Simulation summary

formula  space group  case  method  remark  result  experimental value
InVSe4  P21/c  spins ferromagnetic  r²SCAN  doubtful: it includes the strain energy of another functional's geometry  formation energy per atom -0.6 eV/atom  -
rocksalt titanium(III) nitride  -  [001], [110] shear strain component = +3%  PBE  -  min. optical phonon freq. at Γ (imag. as negative) 499.7 1/cm  -
In5AlN6  Cm  under an applied pressure of 2.5 GPa  PBEsol  -  length of lattice vector a 12.68 Å; lattice parameter b 3.436 Å; cell length c 8.170 Å; ρ_calc 6.617 g/cm³; average distance from each atom to its closest neighbor 2.052 Å; minimum first-shell distance around N 1.889 Å  -
Be6GdAu3Al  R-3c  -  PBE+U  -  net spin moment 0.7 μ_B/atom  -
antimony dioxide (SbO2)  Fm-3m  -  WC  -  calculated band gap Eg 0.0 eV  SbO2 (phase not stated): optical gap = 2.95 eV (UV spectroscopy)
YLuAl2O6  I-42m  at 15 GPa  PBE  -  average volume per atom 9 Å³/atom  -
WMo3Te8  P-6m2  -  rVV10  -  average electron effective mass 0.53 m_0  -
Mo2S3Se  P21/m  -  LDA  -  calculated lowest direct bandgap 1.254 eV  -
GeSi2C2  R3m  biaxially strained by +1.6% in the (0001) plane  LAK  -  DOS near EF (about ±0.2 eV) 0.106 states/eV per atom  -
Sc2InN3  Immm  -2.4% [100] uniaxial strain  PBE  -  longest In–neighbour distance in the first coordination sphere 2.328 Å; strain averaged over the two transverse directions 0.526 %  -
spinel FeCr2S4  Fd-3m  -1.5% biaxial strain in the (001) plane, other dimensions held  PBE  not the ground state  average distance from each atom to its closest neighbor 2.311 Å; minimum first-shell distance around S 2.277 Å; longest S–neighbour distance in the first coordination sphere 2.402 Å  -
Hf2Zr3Ti2N7  C2/m  -  SevenNet-0 (machine-learned potential)  -  average volume per atom 11 Å³/atom  -